First-principles data

monoclinic Mg₅CdSe₆ in Cm, no. 8
functional: PBEsol
maximum zone-centre vibrational frequency of the computational cell: 297.4 1/cm
mixing enthalpy with respect to F4̄3m CdSe and F4̄3m MgSe: 0.709 meV/atom